Computed values

We ran r²SCAN ΔSCF on r²SCAN+rVV10 geometries on a Sb atom (in C2H6NSb; bonded to N, and to 2 O of the surface) of the adsorbed product of the step O-H* + O-Sb(NMe2)2* → (O)2Sb(NMe2)* + HNMe2 (earlier: Sb(NMe2)3 binds at O-H and loses NMe2 as HNMe2) on a-SiO2 (4.1 OH/nm²) (0.69 nm⁻² coverage) (remark: not checked against measurements; one small patch, and a learned potential made the glass; the surface is metastable, as it has a lower form; the product may have lower forms) and found that its initial-state part of the Sb 3d5/2 shift (relative to Sb bonded to 3 N in gaseous Sb(NMe2)3) is 1.55 eV.